Calculated properties

Task: estimate the r²SCAN+rVV10 result for the reaction C3H9Si* + H2O → C3H10OSi + H* at a full inhibitor layer of (dimethylamino)trimethylsilane (bound by SiMe3(NMe2) + H* → SiC3H9* + C2H7N; 0.7 per nm²) on methyl-terminated amorphous SiO$_2$ with residual OH (2.8 Si-CH$_3$ and 1.4 OH per nm²), a model of SiOCH (supercell area of 1.45 nm²) (remark: this method missed its lab check on layers' densities and losses; one patch of a glass that a learned potential made; the slab may have a lower form).
Answer: activation barrier (from the adsorbed state) 1.44 eV, transition-state energy (relative to the separated reactants) 1.09 eV, reaction energy (from the separated reactants to the adsorbed products) -0.43 eV, reaction energy (from the separated reactants to the separated products) 0.47 eV and desorption energy of the gaseous product 0.90 eV

Q: What does rev-vdW-DF2//r²SCAN+rVV10 give for the reaction CH3* + H* → CH4(g) (recombinative desorption) at two neighbouring rebonded atoms at a step's foot (Si-CH3 and Si-H) on stepped Si(001)-(2×1) with rebonded SB steps, Cl-terminated except at the reaction site (surface supercell of 4.73 nm²) (remark: r2SCAN+rVV10 missed its lab check on barriers; a state with two lone dangling bonds may have a lower, spin-polarized form)?
A: The activation barrier is 2.79 eV and the reverse barrier (from the adsorbed products) is 0.77 eV.